With rev-vdW-DF2, we obtain for CHCHO* on Rh(211) a net Bader charge on the adsorbate of -0.46 e, a work function change on adsorption (one adsorbate per 1.07 nm²) of -0.30 eV and a highest harmonic wavenumber of the adsorbate of 2983 cm-1.

With r2SCAN+rVV10, we obtain for Ru(EtCp)2 adsorbed on a free sheet of graphene (coverage 0.77 per nm², intact) a net Bader charge on the adsorbate of -0.01 e and a work function change on adsorption of -0.14 eV.

Calculations on surface-bound RuO(MeNC(Me)NMe) on Ru(0001) (Me-amd: N,N'-dimethylacetamidinate) with rev-vdW-DF2 yield a net Bader charge on the adsorbate of -0.89 e, a work function change on adsorption (one adsorbate per 1.02 nm²) of -1.21 eV and a highest harmonic wavenumber of the adsorbate of 3034 cm-1.

With r2SCAN+rVV10, we obtain for pyridine adsorbed on bare monoclinic ZrO2(-111) (not dissociated, surface concentration 0.75E14 cm-2) a net Bader charge on the adsorbate of 0.06 e and a vacuum level shift on adsorption of -1.04 eV.

Calculations on surface-bound SiHBr on silicon-terminated C54-TiSi2(111) with rev-vdW-DF2 yield a net Bader charge on the adsorbate of -0.20 e, a work function change on adsorption (one adsorbate per 1.36 nm²) of 0.18 eV and a highest harmonic wavenumber of the adsorbate of 2102 cm-1.

Calculations on AsH3 adsorbate on the clean (111) surface of copper (not dissociated, surface concentration 1.14E14 cm-2) with r2SCAN+rVV10 yield a net Bader charge on the adsorbate of 0.14 e and a work function change on adsorption of -0.78 eV.

With r2SCAN+rVV10, we obtain for EtSH adsorbed on Ir(111), with a quarter layer of O in fcc hollows (2×2) (not dissociated, surface concentration 0.98E14 cm-2) a net Bader charge on the adsorbate of 0.30 e and a work function change on adsorption of -1.14 eV.

With r2SCAN+rVV10, we obtain for HfI4 adsorbed at the bare (101) facet of anatase-phase TiO2 (not dissociated, surface concentration 0.86E14 cm-2) a net Bader charge on the adsorbate of 0.35 e and a vacuum level shift on adsorption of 0.84 eV.

Calculations on AsH3 adsorbed on a free monolayer of h-BN (coverage 0.74 per nm², intact) with r2SCAN+rVV10 yield a net Bader charge on the adsorbate of 0.00 e and a vacuum level shift on adsorption of 0.01 eV.

Calculations on MgCp2 adsorbed on bare CoSi2(111), ending in a Si-Co-Si trilayer (not dissociated, surface concentration 0.91E14 cm-2) with r2SCAN+rVV10 (remark: partly dissociated, with a bond stretched by over 18%) yield a net Bader charge on the adsorbate of 0.12 e and a work function change on adsorption of -1.57 eV.

Calculations on ClF3 adsorbed on hydroxylated monoclinic HfO2(-111), with 2.3 terminal OH, 2.3 bridging OH and 2.3 H2O per nm² (coverage 0.76 per nm², intact) with r2SCAN+rVV10 (remark: partly dissociated, with a bond stretched by over 18%) yield a net Bader charge on the adsorbate of -0.44 e and a vacuum level shift on adsorption of 0.53 eV.

With r2SCAN+rVV10, we obtain for CHF3 adsorbate on the clean (110) surface of tungsten (not dissociated, surface concentration 0.88E14 cm-2) a net Bader charge on the adsorbate of -0.06 e and a work function change on adsorption of -0.13 eV.

With r2SCAN+rVV10, we obtain for BuNH2 adsorbed on TiN(111), with a full layer of NH in the places of the next N (not dissociated, surface concentration 1.08E14 cm-2) (remark: an idealized termination) a net Bader charge on the adsorbate of -0.01 e and a work function change on adsorption of 0.05 eV.

Calculations on N2H4(ads) on Cl-precovered Mo(110) with an Cl areal density of 8.9 × 10^14 cm⁻² (A = 1.12 nm²) with rev-vdW-DF2 (remark: the layer rearranges into a higher form than its reference, and a lower one may exist) yield a net Bader charge on the adsorbate of 0.15 e, a work function change on adsorption of -0.16 eV and a highest harmonic wavenumber of the adsorbate of 3331 cm-1.

With r2SCAN+rVV10, we obtain for AlEt3 adsorbed on bare Si(100), with buckled dimers (p(2×2)) (not dissociated, surface concentration 0.85E14 cm-2) (remark: at best metastable, as a reacted form is lower in r2SCAN+rVV10) a net Bader charge on the adsorbate of 0.06 e and a vacuum level shift on adsorption of -0.22 eV.

With rev-vdW-DF2, we obtain for CH2N adsorbed on IrAl(110) exposing both Al and Ir atoms a net Bader charge on the adsorbate of -0.89 e, a work function change on adsorption (one adsorbate per 1.02 nm²) of -0.40 eV and a highest harmonic wavenumber of the adsorbate of 3072 cm-1.

Calculations on SiCl2N(CH3)2 on Si-terminated TiSi(210) (b < c < a setting) with rev-vdW-DF2 yield a net Bader charge on the adsorbate of -0.70 e, a work function change on adsorption (one adsorbate per 0.97 nm²) of -0.04 eV and a highest harmonic wavenumber of the adsorbate of 3040 cm-1.

Calculations on BCl3 adsorbed on Si0.5Ge0.5(100), with OH on each dimer's Si and H on its Ge, on alternate sides of the row (coverage 0.82 per nm², intact) with r2SCAN+rVV10 (remark: one random arrangement of the alloy) yield a net Bader charge on the adsorbate of -0.04 e and a vacuum level shift on adsorption of 0.65 eV.

With r2SCAN+rVV10, we obtain for WCl5 adsorbed on α-cristobalite SiO2(101) with 4.9 single silanols per nm² (coverage 0.61 per nm², intact) a net Bader charge on the adsorbate of -0.06 e, a vacuum level shift on adsorption of 0.36 eV and a magnitude of the adsorbate's Hirshfeld spin moment of 0.97 μB.

With r2SCAN+rVV10, we obtain for RuCp2 adsorbed on bare β-Ga2O3(010) (not dissociated, surface concentration 0.73E14 cm-2) (remark: the surface is metastable, as it has a lower form) a net Bader charge on the adsorbate of 0.28 e and a vacuum level shift on adsorption of -1.39 eV.

Calculations on (CH3)3CNH on the Mo/Si-terminated (110) surface of tetragonal MoSi2 with rev-vdW-DF2 yield a net Bader charge on the adsorbate of -0.71 e, a work function change on adsorption (one adsorbate per 1.25 nm²) of -0.68 eV and a highest harmonic wavenumber of the adsorbate of 3285 cm-1.

Calculations on Ni(PF3)4 adsorbed on Al/Ni-terminated NiAl(110) precovered with 12.2 Al per nm² (1.64 nm² cell) with rev-vdW-DF2 yield a net Bader charge on the adsorbate of -0.14 e, a work function change on adsorption of -0.02 eV and a highest harmonic wavenumber of the adsorbate of 895 cm-1.

With r2SCAN+rVV10, we obtain for HfCl4 adsorbed on GaN(0001), with H on three in four of the top Ga atoms (not dissociated, surface concentration 0.95E14 cm-2) (remark: the slab has an unscreened polarization field; a bond of the surface opens) a net Bader charge on the adsorbate of 0.00 e and a vacuum level shift on adsorption of -0.14 eV.

Calculations on Pt(CH2)(CH3)2Cp adsorbed on Si-terminated PtSi(011) (axes b < a < c) with rev-vdW-DF2 yield a net Bader charge on the adsorbate of -1.76 e, a work function change on adsorption (one adsorbate per 1.58 nm²) of -0.82 eV and a highest harmonic wavenumber of the adsorbate of 3127 cm-1.

With r2SCAN+rVV10, we obtain for InMe3 adsorbed on fluorinated bixbyite In2O3(111), with 10.1 F per nm² (coverage 0.56 per nm², intact) (remark: partly dissociated, with a bond stretched by over 18%; the gap nearly closes, so it's sensitive to the cell and method; one of several forms of this termination; at best metastable, as a reacted form is lower in r2SCAN+rVV10) a net Bader charge on the adsorbate of 0.85 e, a vacuum level shift on adsorption of -1.37 eV and a magnitude of the adsorbate's Hirshfeld spin moment of 0.98 μB.

With r2SCAN+rVV10, we obtain for SiMe3(NHSiMe3) adsorbed on β-Si3N4(0001) with 6.0 OH and 6.0 NH per nm² (coverage 0.67 per nm², intact) (remark: the surface is metastable, as it has a lower form) a net Bader charge on the adsorbate of 0.09 e and a vacuum level shift on adsorption of -0.78 eV.

Calculations on O2 adsorbed on Co(0001) bearing a monolayer H overlayer in fcc hollows (not dissociated, surface concentration 1.19E14 cm-2) with r2SCAN+rVV10 (remark: at best metastable, as a reacted form is lower in r2SCAN+rVV10) yield a net Bader charge on the adsorbate of -0.02 e, a work function change on adsorption of 0.02 eV and a magnitude of the adsorbate's Hirshfeld spin moment of 1.98 μB.

With r2SCAN+rVV10, we obtain for EtOH adsorbed on bare RuO2(110) (not dissociated, surface concentration 0.85E14 cm-2) (remark: the slab's magnetism is unchecked; the slab's magnetism is probably much exaggerated) a net Bader charge on the adsorbate of 0.15 e, a work function change on adsorption of -0.74 eV and a magnitude of the adsorbate's Hirshfeld spin moment of 0.01 μB.

With r2SCAN+rVV10, we obtain for SiCl4/hexagonal La2O3(0001) (clean) (not dissociated, surface concentration 0.83E14 cm-2) (remark: at best metastable, as a reacted form is lower in r2SCAN+rVV10) a net Bader charge on the adsorbate of -0.03 e and a vacuum level shift on adsorption of 1.20 eV.

Calculations on InMe3 adsorbed on Ge(100)-(2×1), with one Cl on each dimer atom (not dissociated, surface concentration 0.78E14 cm-2) with r2SCAN+rVV10 (remark: at best metastable, as a reacted form is lower in r2SCAN+rVV10) yield a net Bader charge on the adsorbate of 0.00 e and a vacuum level shift on adsorption of 0.11 eV.

Calculations on SiH(NMe2)3 adsorbed on θ-TaN(0001), with a full layer of NH in the places of the next N (coverage 1.12 per nm², intact) with r2SCAN+rVV10 (remark: an idealized termination) yield a net Bader charge on the adsorbate of 0.00 e and a work function change on adsorption of 0.14 eV.

With rev-vdW-DF2, we obtain for Al(N(CH3)2)2 adsorbed on Al-terminated Al3Ti(110) a net Bader charge on the adsorbate of -0.75 e, a work function change on adsorption (one adsorbate per 1.4 nm²) of -0.87 eV and a highest harmonic wavenumber of the adsorbate of 2979 cm-1.